Calculated properties

| compound | space group | case | method | remark | result | experiment |
|---|---|---|---|---|---|---|
| SnZrBa<sub>2</sub>O<sub>6</sub> | #123 | - | SevenNet-0 (machine-learned potential) | - | cell volume per atom 15.1 Å3/atom | - |
| HfCo2 | Fd-3m | neutral Co-on-Hf antisite, 24-atom cell | GGA-PBEsol | - | average outward breathing displacement of the defect's nearest neighbours -0.053 Å; maximum host-atom displacement Δr<sub>max</sub> 0.223 Å | - |
| Ni8GeSi3 | Pm | Ti substituting for Ni (site 5 of 8), 1 in 16 | SevenNet-0 (machine-learned potential) | - | substitution energy -0.39 eV | - |
| ZrWN2 | P-6 | - | PET-MAD-S 1.6 (machine-learned potential) | - | E<sub>form</sub> -1.08 eV atom⁻¹ | - |
| Al<sub>2</sub>GaIn<sub>3</sub>N<sub>6</sub> | #1 | P<sub>N</sub> (site 2 of 6), substitution level 1/12 | AM05 | doubtful: it includes the strain energy of another functional's geometry | substitution energy 2.53 eV | - |
| GeSi2 | I-4m2 | neutral Si interstitial, 30-atom cell, Si-rich | rSCAN | doubtful: it includes the strain energy of another functional's geometry | E<sub>form</sub> 4.29 eV | - |
| VTiGe<sub>4</sub> | #22 | neutral Vac<sub>Ti</sub>, 36 atoms per supercell | r2SCAN+SOC | - | N(E) within ~0.4 eV of E<sub>F</sub> 0.427 states/eV per atom | - |
| PtTe<sub>2</sub> | - | two-dimensional (2D) nanosheet | GGA-PBE | - | a-axis lattice constant 4.014 Å; out-of-plane distance between the outermost atoms 2.776 Å | - |
| VHf<sub>5</sub>C<sub>2</sub>N<sub>4</sub> | #8 | - | HSE | - | largest single-site spin moment (m<sub>max</sub>) 1.702 μ_B | - |
| TiSnS4 | I-4 | neutral Ti vacancy, 30-atom cell | LDA | - | average outward breathing displacement of the defect's nearest neighbours -0.625 Å; maximum host-atom displacement Δr<sub>max</sub> 0.917 Å | - |
| NbSeTe | #186 | two-dimensional (2D) nanosheet, 1-layer | PBE+D3(BJ) | doubtful | E<sub>vac</sub> − E<sub>F</sub> 4.98 eV | - |
| TiTaSi2 | P-6m2 | (010) surface, 8.7 Å film | vdW-DF-cx | - | N(E) within ~0.2 eV of E<sub>F</sub> 0.681 states/eV per atom | - |
| GeC<sub>7</sub> | #215 | B<sub>Ge</sub>, substitution level 1/8 | GGA-PBE | - | computed largest eigenvalue gap in the neighborhood of the Fermi level 2.506 eV; computed energy separation between the highest filled and lowest empty states 0.000 eV | - |
| CrB<sub>4</sub> | #58 | (010) surface, film thickness 8.2 Å | LDA | - | N(E) within ~0.2 eV of E<sub>F</sub> 0.338 states/eV per atom | - |
| ZnCd<sub>2</sub>MgO<sub>4</sub> | #38 | neutral V<sub>Mg</sub>, 32-atom host supercell, chemical potentials taken from the elemental phases | SevenNet-0 (machine-learned potential) | - | E<sub>form</sub> 7.54 eV | - |
| Mn<sub>2</sub>PAsS<sub>6</sub> | #8 | two-dimensional (2D) nanosheet, 1-layer | r²SCAN | - | magnetization M 0.80 μB/atom | - |
| Si<sub>2</sub>GeSn | #156 | (11-20) surface, film thickness: 6.1 Å, termination: H | GGA-PBEsol | - | IP 5.06 eV | - |
| half-Heusler TiPtGe | F-43m | (110) surface, 8.4 Å film | GGA-PBEsol | - | specific surface energy 2.15 J/m2 | - |
| Sb<sub>2</sub>S<sub>3</sub> | #12 | two-dimensional (2D) nanosheet, 1-layer | PBE+D3(BJ) | - | cleaving energy 0.31 J/m2 | - |
| RhThSi<sub>3</sub> | #107 | (100) surface, film thickness 4.2 Å | r2SCAN+SOC | doubtful: it includes the strain energy of another functional's geometry | specific surface energy 1.36 J/m2 | - |
| PdCo<sub>3</sub> | #44 | (100) surface, film thickness 6.4 Å | GGA-PBEsol | - | magnetization M 1.46 μB/atom | - |
| B1 SrO | - | (001) surface, film thickness 7.8 Å | HSE06@PBE | - | electron affinity (EA) 1.12 eV | SrO (Fm-3m): electron affinity = 1 eV |
| eta2-AlCu | C2/m | neutral Al vacancy (next to 6 Al and 6 Cu), 30-atom cell, Cu-rich | LDA | doubtful: it includes the strain energy of another functional's geometry | E<sub>form</sub> 1.09 eV | - |
| InAuSeTe | #160 | Cd<sub>In</sub>, substitution level 1/7 | GGA-PBE | doubtful | N(E) within ~0.4 eV of E<sub>F</sub> 0.235 states/eV per atom | - |